Calculated properties

| Formula | Space group | System | Method | Defect formation enthalpy ΔHf [eV] |
|---|---|---|---|---|
| Be2SiO4 | I-4 | neutral Si vacancy, Si-rich | r²SCAN | 14.1 |
| beryl (Be3Al2Si6O18) | - | neutral silicon vacancy defect, under silicon-rich conditions | r²SCAN | 14.5 |
| monoclinic potassium lithium zinc oxide KLiZnO2 | C2/m, monoclinic | neutral zinc vacancy defect, under zinc-rich conditions | r²SCAN | 5.0 |
| monoclinic Ge2SiO6 | C2, monoclinic | neutral oxygen vacancy defect, under oxygen-rich conditions | r²SCAN | 3.4 |